{"compound": "diffusion of the pair of substitutional Ru and a vacancy on Ni sites along the (011) twin boundary in MnP-type NiSi", "method": "RPBE", "remark": "not checked against measurements", "segregation energy from the same defect in bulk NiSi (negative if bound) [eV]": -0.26}